Within harmonic transition-state theory on r²SCAN+rVV10//rev-vdW-DF2, the reaction CO2* → CO* + O* on Ru(10-15) precovered with 8.9 O per nm² (1.35 nm² cell) (remark: the same calculation in rev-vdW-DF2 missed its lab check on clean surfaces' barriers; the barrier may be too high, as the path starts above the reactants' lowest state; the layer rearranges into a higher form than its reference, and a lower one may exist; the search may have missed a lower arrangement of the layer) is found to have a log10 of the forward rate constant in s⁻¹ at 200 °C of 0.8, a log10 of the forward rate constant in s⁻¹ at 300 °C of 2.7, a log10 of the forward rate constant in s⁻¹ at 400 °C of 4.0 and a log10 of the reactive uptake coefficient at 300 °C, excluding site blocking by the layer of -7.7.